Calculations on ordered Ba$_2$PdTe$_{0.25}$S$_{0.75}$ (C2/m) with DFT (r2SCAN) yield a computed energy band gap of 0.6 eV.
Calculations on the (100) face of calcium palladium nickel phosphide CaPdNiP$_2$ (I$\bar{4}$m2) (film 6.0 angstroms in thickness) with HISS yield a DOS within ~0.2 eV of E$_F$ of 0.266 states/eV per atom.
With hybrid DFT (HSE06), we obtain for a neutral Ga self-interstitial in Ta-Ga compound Ta$_6$Ga$_5$ (P6$_3$/mmc) (44-atom cell, Ta-rich growth conditions) (remark: doubtful: it includes the strain energy of another functional's geometry) an energy of formation of 0.5 eV.
Calculations on the (11-20) surface of KZnSb (P-6m2) (6.7 Å film) with DFT (PBEsol) yield an E$_{vac}$ − E$_{CBM}$ of 3.1 eV.
Calculations on the Ti-Mo-Ru compound Ti$_2$Mo$_2$Ru (I4/mmm) with rMS-RPBEl yield a DOS within ~0.2 eV of E$_F$ of 0.483 states/eV per atom.
Calculations on a neutral Te vacancy in indium aluminum telluride In$_2$AlTe$_4$ (I$\bar{4}$2m) (28-atom supercell) with optB88-vdW yield a DOS within ~0.4 eV of E$_F$ of 0.263 states/eV per atom.
Calculations on a neutral Se vacancy (site 1 of 2) in Cd$_5$ZnS$_2$Se$_4$ (P31m) (36-atom supercell) with hybrid DFT (HSE06) yield a computed widest gap in the density of states around E$_F$ of 2.269 eV and a computed energy of the lowest unoccupied state relative to the highest occupied state of 2.269 eV.
With hybrid DFT (HSE06), we obtain for the (110) surface of CoCu2Al4 (C2/m) (7.9 Å film) (remark: doubtful: it includes the strain energy of another functional's geometry) a surface energy σ of 1.1 J m-2.